At the r2SCAN on r2SCAN+rVV10 geometries level, an I atom (bonded to Si and Ni of the surface; one of 2 alike) of reacted SiI4 (split into I2Si (on Ni and Si) and 2 × I (on Ni and Si)) on bare Pnma-NiSi(010) (shortest cell edge along b) (coverage 0.89 per nm²) (remark: the thin slab distorts; the surface is metastable, as it has a lower form; other products may be lower) shows a Bader charge of I (ground state) of -0.40 e, a Bader charge of I (with the core hole, counting its charge) of -0.01 e, an adsorbate's gain of Bader electrons with the core hole (which overstates the charge transfer) of 0.68 and a range of the initial-state I 3d5/2 shifts over the like atoms (highest less lowest) of 0.25 eV. At the B2GP-PLYP-D3(BJ)//ωB97X-D3(BJ) level, the gas-phase dissociative ionization e⁻ + SiF2(NH2) → SiF(NH2)⁺ + F + 2 e⁻ (remark: not checked against measurements) shows a thermochemical threshold energy at 0 K of 13.76 eV. At the RPBE//rev-vdW-DF2 level, CCHCH<sub>2</sub>CH(O)CHC* → CCHCH(O)CH<sub>2</sub>CC* + H* on W(110) shows an activation barrier from the adsorbed reactant of 0.60 eV. At the PBE0-D3(BJ) level, the gas-phase reaction TeMeCl → TeMe + Cl (remark: spin-orbit coupling is treated only roughly) shows a bond dissociation enthalpy at 298 K of 260.9 kJ/mol and a reaction entropy at 298 K and 1 bar of 113 J/(mol K). At the harmonic transition-state theory on RPBE//rev-vdW-DF2 level, the elementary step Al(CH₃)₂ClI* + TiI₃* → Ti(CH₃)I₃* + Al(CH₃)ClI* on the Al-terminated (110) surface of γ-TiAl (remark: the saddle is only one stage's, and another may be higher; the barrier may be too low, as DFT didn't follow the whole path; DFT didn't follow the whole path) shows a log10 of the forward rate constant in s⁻¹ (200 °C, per site at unit coverages) of -1.0, a log10 of the forward rate constant in s⁻¹ (300 °C, per site at unit coverages) of 1.2, a log10 of the forward rate constant in s⁻¹ (400 °C, per site at unit coverages) of 2.8 and a log10 of the backward rate constant in s⁻¹ (300 °C, per site at unit coverages) of 2.1. At the ωB97M-V//ωB97X-D3(BJ) level, gaseous Mg(SiH3)Cl (name: chloro(silyl)magnesium) (remark: not checked against measurements) shows a vertical ionization energy of 9.76 eV, an adiabatic ionization energy of 9.07 eV, a vertical electron affinity of 0.11 eV, an adiabatic electron affinity of 0.75 eV and an anion vertical detachment energy of 1.38 eV. According to r2SCAN on r2SCAN+rVV10 geometries, a C atom (bonded to H, N and 2 C; one of 2 alike) of gaseous diisopropylamine (HNiPr2) (isolated molecule) has a Bader charge of C (ground state) of 0.41 e and a Bader charge of C (with the core hole, counting its charge) of -0.75 e. According to r2SCAN+rVV10, a 2-atom W cluster on monolayer MoTe2 (lowest form found, unreacted with the surface) (remark: this method missed its lab check; an atom lies within the surface; includes the cost of raising sunken adatoms to the surface; rests on an intact structure that is metastable against reacting with the surface) has a binding energy per atom against isolated adatoms (positive if bound) of -2.09 eV and an energy to detach one atom as an isolated adatom of -4.18 eV. According to optB88-vdW//rev-vdW-DF2, the reaction Si(CH3)(OC(CH3)(CHC(CH3)(O)))* → acac* + SiCH3* on Mo(110) (acac: acetylacetonate) (remark: not checked against measurements) has a reaction energy (each species adsorbed separately) of -0.76 eV. At the PBEsol on r2SCAN geometries level, slip by 1/2[1-10] on (111) in AlN in F-43m (in the glide set) (remark: not checked against measurements) shows a unstable stacking fault energy (relaxed only along the normal) of 8109 mJ/m². At the a collision-limit estimate on ωB97M(2)//PBE0-D3(BJ) level, the gas-phase reaction [ZnMeF]2 → 2 ZnMeF (remark: not checked against measurements) shows a log10 of an upper bound on the high-pressure rate constant in s⁻¹ (200 °C) of 3.8, a log10 of an upper bound on the high-pressure rate constant in s⁻¹ (300 °C) of 6.0 and a log10 of an upper bound on the high-pressure rate constant in s⁻¹ (400 °C) of 7.5. According to a collision-limit estimate on r2SCAN-D4//PBE0-D3(BJ), the gas-phase reaction InCl2 → InCl + Cl (remark: not checked against measurements) has a log10 of an upper bound on the high-pressure rate constant in s⁻¹ (200 °C) of -7.1, a log10 of an upper bound on the high-pressure rate constant in s⁻¹ (300 °C) of -3.2 and a log10 of an upper bound on the high-pressure rate constant in s⁻¹ (400 °C) of -0.5. At the HSE06 on r2SCAN geometries level, a Ga atom (bonded to 5 O at 1.82 to 2.14 Å) in amorphous indium gallium zinc oxide with an atomic ratio of In:Ga:Zn = 1:2:1 (defect-free, quenched sample 3) (remark: such values missed their lab check; a learned potential made the glass) shows a quadrupole coupling C_Q of ⁷¹Ga of -26.7 MHz. According to PBE0-D3(BJ)//ωB97X-D3(BJ), gaseous SiMeCl3 (name: trichloro(methyl)silane) (remark: this method's mean absolute error is over its lab check's limit) has an adiabatic electron affinity of 0.35 eV. At the r²SCAN level, an interstitial Cl atom (Cl<sub>i</sub>) in C in Fd-3m, #227 (in the lowest form on its migration path) (remark: this method missed its lab check) shows a relaxation volume (charge -1, Fermi level at the valence band top) of 18.9 Å³ and a relaxation volume (charge -1, Fermi level at the conduction band bottom) of 18.0 Å³. At the HSE06 on r2SCAN geometries level, an O atom (bonded to 3 In; 3.59 Å from the defect) at an O vacancy holding one H (charge -1; as H on metal; the missing O was bonded to 2 Ga and 1 Zn; nearest metals Ga at 1.9 Å, Zn at 2.1 Å, Ga at 2.7 Å, Ga at 3.1 Å and Zn at 3.4 Å) in non-crystalline InGaZnO<sub>4</sub> (remark: such values missed their lab check; a learned potential made the glass; it may ionize in a larger cell; metals trap two of the electrons, and in HSE06 such forms are almost never as stable as charge +1) shows a quadrupole coupling C_Q of ¹⁷O of 5.01 MHz. At the r2SCAN+rVV10 level, N-substituted m-phase HfO<sub>2</sub> (P21/c) with an anion-site N fraction of 9.38% and a compensating O-vacancy fraction of 4.69% (stress-free, Hf32O55N6 cell) shows an effective coordination number of Hf of 6.5, a mean bond length of Hf of 2.126 Å, an effective coordination number of O of 3.4, a mean bond length of O of 2.127 Å, an effective coordination number of N of 3.8 and a mean bond length of N of 2.132 Å. According to PBE0-D3(BJ), the gas-phase reaction SiMe(OMe)3 + H2O → Si(OH)(OMe)3 + CH4 (remark: not checked against measurements; the barrier from the reactants' complex may be much higher) has an activation enthalpy at 298 K (one step, from separated reactants) of 156.7 kJ/mol and an activation entropy at 298 K and 1 bar (one step, from separated reactants) of -181 J/(mol K). According to HSE06 on r2SCAN geometries, a Zn atom (bonded to 3 O; to 4 O without the defect; 3.40 Å from the defect) at interstitial H (charge -1; as a hydroxyl; nearest metals In at 2.5 Å, In at 2.6 Å, In at 2.6 Å, In at 2.7 Å and Zn at 3.4 Å) in amorphous In-Ga-Zn oxide (In:Ga:Zn = 5:1:3) (remark: such values missed their lab check; a learned potential made the glass; it may ionize in a larger cell; metals trap two of the electrons, and in HSE06 such forms are almost never as stable as charge +1; includes a lasting rearrangement of the glass) has a quadrupole coupling C_Q of ⁶⁷Zn of -16.1 MHz. According to HSE, a Si vacancy near the interface of SiO2 on the polar faces of 4H-SiC (3.2 Å into the 4H-SiC from interface 1, the Si face, (0001), of 4H-SiC against SiO2, at a site bonded to 4 C) (remark: one site in one model; the defect moves or rebonds away from this site) has a net spin moment (charge state +1) of 1 μB, a shortest distance across the vacancy, C-C (charge state +1) of 1.57 Å and a largest Hirshfeld spin of one atom, on C (charge state +1) of 0.48 μB. According to ωB97M-V//r2SCAN+rVV10, the reaction O-H* + SiMe3Cl → O-SiMe3* + HCl (SiMe3Cl = chlorotrimethylsilane) on SiOCH, modeled as methylated amorphous SiO<sub>2</sub> with 2.8 Si-CH<sub>3</sub> and 1.4 OH per nm² (1.45 nm² cell) (remark: not checked against measurements; one patch of a glass that a learned potential made; the slab may have a lower form) has a reaction energy (from the separated reactants to the adsorbed products) of -0.68 eV, a reaction energy (from the separated reactants to the separated products) of -0.34 eV and a desorption energy of the gaseous product of 0.34 eV. At the PBEsol on rescaled r2SCAN geometries level, cleavage fracture on (311) planes in MgAl<sub>2</sub>O<sub>4</sub> in Fd-3m, #227 (spinel structure, a cut that shares one atomic plane's atoms between the two sides, with O outermost on both sides) (remark: not checked against measurements; may depend on the slab's thickness; this cut was chosen for its relaxed work, and a flat one may break fewer bonds) shows a rigid work of separation (both faces together, unrelaxed) of 5.40 J/m². At the GGA-PBEsol level, pseudomorphic Nb/W(100) (remark: the same calculation in r2SCAN+rVV10 missed its lab check on wetting; the program warned about an electronic state) shows a binding energy per atom of the first monolayer against free atoms (positive if bound) of 8.58 eV. According to PBE0-D3(BJ)//ωB97X-D3(BJ), the gas-phase dissociative electron attachment e⁻ + InMeF → InF⁻ + CH3 (remark: not checked against measurements) has a thermochemical threshold energy at 0 K of 0.25 eV.